Simulation summary

Q: What does PBEsol give for the (102) surface plane of FeRhAl2 (P4/mmm)?
A: The surface energy γ is 2.3 J/m2.

Task: estimate the r²SCAN result for the (001) surface plane of Ba2Fe3IrAs4 (P4/nmm).
Answer: surface energy γ 0.6 J/m2

Q: What does r²SCAN give for the (10-17) surface plane of Mo2O3 (R-3c)?
A: The surface energy γ is 2.2 J/m2.

Q: What does r²SCAN give for the (120) surface plane of Ta3Ge (P4_2/n)?
A: The surface energy γ is 2.5 J/m2.

Task: estimate the r²SCAN result for the (11-2) surface plane of Ca3YAlTi3O12 (P1).
Answer: surface energy γ 1.4 J/m2

Q: What does r²SCAN give for the (111) surface of NaFeO2 (P213) (remark: perhaps lowered by a distortion)?
A: The surface energy γ is 0.8 J/m2.

Task: estimate the r²SCAN result for the (130) surface plane of Ti8AlC4 (I4/m).
Answer: surface energy γ 2.3 J/m2

Task: estimate the r²SCAN result for the (101) surface of WNiBe (Pnma) (no spin).
Answer: surface energy γ 3.4 J/m2

Q: What does r2SCAN+rVV10 give for the (401) surface of alpha-As2Te3 (C2/m)?
A: The surface energy γ is 0.2 J/m2.

Q: What does r²SCAN give for the (01-14) surface of Sr2MgMn2P2O2 (P-3m1)?
A: The surface energy γ is 0.8 J/m2.

Task: estimate the r²SCAN result for the (100) surface plane of FeCoSi (C2/m).
Answer: surface energy γ 1.8 J/m2

Q: What does r²SCAN give for the (02-21) surface plane of HfTi4Mn2 (R-3m)?
A: The surface energy γ is 2.0 J/m2.

Q: What does r²SCAN give for the (112) surface plane of RaCN2 (I4/mcm)?
A: The surface energy γ is 0.5 J/m2.

Q: What does r2SCAN+rVV10 give for the (211) surface plane of VTe4 (P4/mcc) (remark: perhaps lowered by a distortion)?
A: The surface energy γ is 0.4 J/m2.

Q: What does r²SCAN give for the (11-23) surface plane of ScTiMn4 (R3m)?
A: The surface energy γ is 1.8 J/m2.

Q: What does r2SCAN+U give for the (101) surface plane of MgNiMnO4 (Cmmm)?
A: The surface energy γ is 1.1 J/m2.